CuAu-ordered InGaP2 (P-4m2) by GGA-PBEsol → theoretical smallest direct gap 0.902 eV [experimental value: Ga0.5In0.5P (alloy, F-43m): band gap 1.9 eV (298 K, direct, random alloy (disordered Ga/In))]